Ba2Lu2O5 (No. 123) (under biaxial strain of +1.5% in the (001) plane) was studied in r2SCAN, where its strain along the (001) plane normal equals -1.267 %.
Al3CoGa2Sc3 (No. 189) was studied in LDA, where its mean atomic volume equals 16 Å³ per atom.
Within PBEsol+SOC, AuGaS2 (No. 122) is found to have a formation enthalpy of -0.4 eV per atom.
Cu2InPd3 (No. 187) was studied in r2SCAN, where its mean atomic volume equals 15 Å³ per atom.
Within LDA, GaInS6Zn3 (No. 160) is found to have a hole effective mass m_h* harmonically averaged over directions of 0.361 mₑ.
Within r2SCAN, Al5Co2GaTi4 (No. 139) is found to have a density of states N(E) averaged over approximately E_F ± 0.4 eV of 0.615 states/eV per atom, a spin polarisation of the electronic states near the Fermi level of -7.41 %, a maximum zone-centre vibrational frequency of the computational cell of 369.4 1/cm, a largest on-site spin moment of 0.681 μB and an enthalpy of mixing ΔH_mix from the P4/mmm end members Ti2CoAl3 and Ti2CoGa3 of -31.67 meV/atom.
IrAl (Pm) (on the lattice of AgAl) was studied in HSE06, where its computed band gap E_g equals 0.0 eV.
Within PET-OMat-S (machine-learned potential), BaLa2Zn2 (Cmmm) is found to have a mean atomic volume of 34 Å³ per atom.